At the rev-vdW-DF2 level, N2 adsorbed on Ru(0001) precovered with 4.9 C2H5 per nm² (1.02 nm² cell) (remark: the layer has a lower arrangement that the search missed; the search may have missed a lower arrangement of the layer) shows a shortest N–Ru bond length between adsorbate and surface of 1.93 Å and a d_N–N of the adsorbed species of 1.13 Å.